DFT results

hydroxylated α-Al2O3(0001) (15.3 bridging OH/nm²), Al atom (in CH3AlClO3; bonded to C and Cl, and to 3 O of the surface) of the adsorbed product of the step O-AlMeCl* + O3 → O-AlCl(CH2-OOOH)* (earlier: AlMe2Cl monomer binds at O-H and loses Me as CH4), surface concentration Γ = 0.73 nm⁻² / r2SCAN+rVV10 (remark: the product may have lower forms) / d(Al–C) 2.05 Å / d(Al–Cl) 2.46 Å / minimum adsorbate–substrate bond length d(Al–O) 1.73 Å / d_max(Al–O_surf) 1.99 Å / perpendicular height above the outermost heavy atom of the adsorbate-free substrate 1.0 Å